Computed values

With transition-state theory on optB88-vdW//r2SCAN+rVV10, we obtain for the reaction HfCl4 → HfCl3* + Cl* at a full inhibitor layer of dichlorodimethylsilane (bound by SiMe2Cl2 → SiC2H6* + 2 Cl*; 2.0 per nm²) on bare W(110) surface (cell footprint 1.48 nm², gas pressure set to 10 Pa) (remark: not checked against measurements; from a constrained structure, not a true saddle; the inhibitors move aside, over an unknown barrier; with estimated vibrations) a Arrhenius activation energy of the reaction from the adsorbed state (250 °C) of 0.35 eV, a log10 of the rate constant of the reaction from the adsorbed state in s⁻¹ (250 °C) of 9.8, a log10 of the reverse rate constant in s⁻¹ (250 °C) of 12.6 and a log10 of the forward rate per site in s⁻¹, ignoring the reverse reaction (250 °C) of 4.1.